First-principles data

crystal  case  method  remark  result
bare (100)-oriented copper surface  ordered monolayer of the phosphonic acid C6H7O3P (R-PO(OH)2 → RPO3H* + ½ H2, R = phenyl)  r2SCAN+rVV10 on rev-vdW-DF2 geometries  not checked against measurements; a small difference, which magnifies errors; at one density or more, a proton has passed between the heads, so the equation gives their average form  reaction energy per added molecule (on going from 4.51 to 5.26 per nm², negative if favourable) -0.7 eV
dried amorphous SiO2, with strained, exposed Si and 1.4 free OH per nm²  inhibitor layer of aniline (bound by aniline → C6H6N* + H*, opening a bond of the surface), 1.45 nm² cell  r2SCAN+rVV10  this method missed its lab check on layers' densities and losses; one patch of a glass that a learned potential made; sensitive to the site; the slab has a lower form  reaction energy per added molecule (from 0 to 0.7 per nm²) -2.66 eV
a-Al2O3 surface covered with fluorine at 7.2 atoms/nm²  inhibitor layer of (dimethylamino)trimethylsilane (bound by SiMe3(NMe2) → SiMe3(NMe2)*), 1.11 nm² cell  rev-vdW-DF2//r2SCAN+rVV10  r2SCAN+rVV10 missed its lab check on layers' densities and losses; one more molecule would fit; one patch of a glass that a learned potential made; the slab has a lower form  reaction energy per added molecule (from 0 to 0.9 per nm²) -1.76 eV; reaction energy per added molecule (from 0.9 to 1.8 per nm²) -0.44 eV
Ru (0001), bare  inhibitor layer of ethanol (bound by EtOH → C2H5O* + ½ H2), 1.57 nm² cell  RPBE//r2SCAN+rVV10  r2SCAN+rVV10 missed its lab check on layers' densities and losses  reaction energy per added molecule (from 4.4 to 5.1 per nm²) 0.95 eV; reaction energy per added molecule (from 5.1 to 5.7 per nm²) 1.08 eV; reaction energy per added molecule (from 5.7 to 6.3 per nm²) 1.39 eV
W (110), bare  inhibitor layer of tris(dimethylamino)(methyl)silane (bound by SiMe(NMe2)3 → SiC5H15N2* + C2H6N*), 1.48 nm² cell  rev-vdW-DF2//r2SCAN+rVV10  r2SCAN+rVV10 missed its lab check on layers' densities and losses  reaction energy per added molecule (from 0 to 0.7 per nm²) -3.51 eV; reaction energy per added molecule (from 0.7 to 1.3 per nm²) -2.26 eV; reaction energy per added molecule (from 1.3 to 2 per nm²) 4.11 eV
bare monoclinic HfO2(-111)  ordered monolayer of the carboxylic acid C12H24O2 (R-COOH → RCOO* + H*, R = undecyl, H* on a surface anion)  optB88-vdW on rev-vdW-DF2 geometries  not checked against measurements; a small difference, which magnifies errors  reaction energy per added molecule (on going from 2.29 to 4.58 per nm², negative if favourable) -3.0 eV
adsorbate-free monoclinic ZrO2(-111) surface  ordered monolayer of the carboxylic acid C3H6O2 (R-COOH → RCOO* + H*, R = ethyl, H* on a surface anion)  optB88-vdW on rev-vdW-DF2 geometries  not checked against measurements; a small difference, which magnifies errors  reaction energy per added molecule (on going from 2.25 to 4.51 per nm², negative if favourable) -1.7 eV
bare anatase TiO2(101)  ordered monolayer of the phosphonic acid C12H11O3P (R-PO(OH)2 → RPO3H* + H*, R = biphenyl-4-yl, H* on a surface anion)  optB88-vdW on rev-vdW-DF2 geometries  not checked against measurements; a small difference, which magnifies errors; at one density or more, not every molecule is bonded to the surface; at one density or more, protons moved, so the layer isn't quite the equation's product  reaction energy per added molecule (on going from 3.45 to 5.17 per nm², negative if favourable) -0.7 eV
bare Mo(110)  ordered monolayer of the carboxylic acid C7H6O2 (R-COOH → RCOO* + ½ H2, R = phenyl)  r2SCAN+rVV10 on rev-vdW-DF2 geometries  not checked against measurements; a small difference, which magnifies errors; at one density or more, a carboxylate has bent over, and binds through its carbon too  reaction energy per added molecule (on going from 3.58 to 4.09 per nm², negative if favourable) -2.1 eV; reaction energy per added molecule (on going from 4.09 to 4.77 per nm², negative if favourable) -2.2 eV
clean TiN(100) surface  inhibitor layer of butylphosphonic acid (bound by BuPO3H2 → PC4H10O3* + ½ H2), 1.78 nm² cell  rev-vdW-DF2//r2SCAN+rVV10  r2SCAN+rVV10 missed its lab check on layers' densities and losses; its electronic state is in doubt  reaction energy per added molecule (from 0 to 0.6 per nm²) -2.82 eV; reaction energy per added molecule (from 0.6 to 1.1 per nm²) -3.63 eV; reaction energy per added molecule (from 1.1 to 1.7 per nm²) -3.25 eV; reaction energy per added molecule (from 1.7 to 2.2 per nm²) -3.38 eV; reaction energy per added molecule (from 2.2 to 3.4 per nm²) -2.95 eV; reaction energy per added molecule (from 3.4 to 3.9 per nm²) -2.93 eV
a-Si3N4 slab terminated by NH2 (4.3 nm⁻²) and NH (4.3 nm⁻²)  inhibitor layer of butanal (bound by butanal → C4H8O*, opening a bond of the surface), 1.16 nm² cell  optB88-vdW//r2SCAN+rVV10  r2SCAN+rVV10 missed its lab check on layers' densities and losses; one more molecule would fit; one patch of a glass that a learned potential made; the slab has a lower form; this layer may not form  reaction energy per added molecule (from 0 to 0.9 per nm²) -1.55 eV; reaction energy per added molecule (from 0.9 to 1.7 per nm²) -1.08 eV
Pt (111), bare  inhibitor layer of butylphosphonic acid (bound by BuPO3H2 → PC4H10O3* + ½ H2), 1.67 nm² cell  rev-vdW-DF2//r2SCAN+rVV10  r2SCAN+rVV10 missed its lab check on layers' densities and losses  reaction energy per added molecule (from 3.6 to 4.2 per nm²) -1.78 eV
Cu2O(100) model of the Cu native oxide, with 5.6 bridging OH sites per nm²  inhibitor layer of 3-hexyne (bound by hexyne + H* → C6H11*), 1.43 nm² cell  r2SCAN+rVV10  this method missed its lab check on layers' densities and losses; this layer may not form  reaction energy per added molecule (from 0 to 0.7 per nm²) -1.74 eV; reaction energy per added molecule (from 0.7 to 1.4 per nm²) -1.81 eV; reaction energy per added molecule (from 1.4 to 2.1 per nm²) -1.82 eV; reaction energy per added molecule (from 2.1 to 2.8 per nm²) -1.76 eV; reaction energy per added molecule (from 2.8 to 3.5 per nm²) -0.68 eV
bare Au(111)  ordered monolayer of the phosphonic acid C6H7O3P (R-PO(OH)2 → RPO3H* + ½ H2, R = phenyl)  optB88-vdW on rev-vdW-DF2 geometries  not checked against measurements; without the herringbone reconstruction; a small difference, which magnifies errors  reaction energy per added molecule (on going from 3.43 to 3.92 per nm², negative if favourable) -1.4 eV; reaction energy per added molecule (on going from 3.92 to 4.58 per nm², negative if favourable) -2.1 eV
hydroxylated rutile SnO2(110), with 4.7 terminal OH and 4.7 bridging OH per nm²  inhibitor layer of (dimethylamino)trimethylsilane (bound by SiMe3(NMe2) + H* → SiC3H9* + C2H7N), 1.29 nm² cell  rev-vdW-DF2//r2SCAN+rVV10  r2SCAN+rVV10 missed its lab check on layers' densities and losses; this layer may not form  reaction energy per added molecule (from 0 to 0.8 per nm²) -0.69 eV; reaction energy per added molecule (from 0.8 to 1.6 per nm²) -0.75 eV; reaction energy per added molecule (from 1.6 to 2.3 per nm²) -0.83 eV; reaction energy per added molecule (from 2.3 to 3.1 per nm²) 0.63 eV